Calculated properties

Calculations on the (100) surface of GaAl3As4 (P-43m) with r2SCAN meta-GGA yield a surface energy σ of 1.22 J/m².
Calculations on Ba2YCu3O6 (P4/mmm) with r2SCAN meta-GGA yield a maximum local magnetic moment of 0.58 Bohr magnetons, a magnetic polarization J of 0.00 T, a magnitude of the spin polarisation of the Fermi-level density of states of 0.00 % and an E(lowest non-FM order) − E(FM) of -37 meV per magnetic atom. As measured, Ba2YCu3O6 (tetragonal) has an ordered moment of 0.66 μB (powder, for Cu, Cu(2) site, T approaching 0 K, in a-b plane, neutron diffraction).
Calculations on Pd2CuAl (I4/mmm) with r2SCAN meta-GGA yield a D_calc of 9.28 g/cc, a decomposition energy ΔEd (compound minus competing phases) of -19 meV/atom, an atomization energy per atom of 4.56 eV/atom and an electronic DOS g(EF) of 0.23 per eV per atom.
With r2SCAN meta-GGA, we obtain for Al5GeSe4 (P31m) a formation energy per atom of -0.63 eV/atom.
Calculations on AuGaO2 (R-3m) with HSE06 hybrid DFT yield a magnetic moment per atom of 0.00 Bohr magnetons per atom.
Calculations on K4Sc14S21 (C2/m) with r2SCAN meta-GGA yield a D_calc of 2.81 g/cc, a decomposition energy ΔEd (compound minus competing phases) of 9 meV/atom, an atomization energy per atom of 5.26 eV/atom and an electronic DOS g(EF) of 0.26 per eV per atom.
With r²SCAN+rVV10, we obtain for Hg11Cd15Te20Se6 (R3m) a V/N of 34.1 Å3/atom.
Calculations on PdHfTi2S6 (P312) with r2SCAN meta-GGA yield a theoretical energy gap of 0.00 eV.
With r2SCAN meta-GGA, we obtain for Ru3Ge4As3 (R-3m) a formation energy per atom of -0.21 eV/atom.
With DFT (PBEsol), we obtain for potassium fluoroberyllate (Pnma) a magnetic moment per atom of 0.00 Bohr magnetons per atom.
Calculations on MoGaGe (111) (Fdd2) with r2SCAN meta-GGA (remark: on the Ga side of (111), next to Ga and Mo) yield a final-state energy for CO dissociation onto adjacent sites (r2SCAN) of -1.29 eV.
With r2SCAN meta-GGA, we obtain for Hf10Ge7 (P-31m) a D_calc of 11.99 g/cc, a decomposition energy ΔEd (compound minus competing phases) of 26 meV/atom, an atomization energy per atom of 6.12 eV/atom and an electronic DOS g(EF) of 0.44 per eV per atom.
Calculations on Tl2Ti5O11 (100) (C2/m) with r²SCAN+U+rVV10 yield a surface energy σ of 0.63 J/m².
Calculations on Co2PtN (Cmcm) with r2SCAN meta-GGA yield a formation energy per atom of 0.10 eV/atom.
With HSE06 hybrid DFT, we obtain for PbVO3(OH) (Pc) a theoretical energy gap of 3.69 eV.
Calculations on manganese gallium nitride (100) (Pm-3m) (slab: large) with r2SCAN meta-GGA yield a r²SCAN adsorption energy of C of 2.02 eV, a r²SCAN adsorption energy of O of -0.95 eV and an E_ads(C) − E_ads(O) (r2SCAN) of 2.97 eV.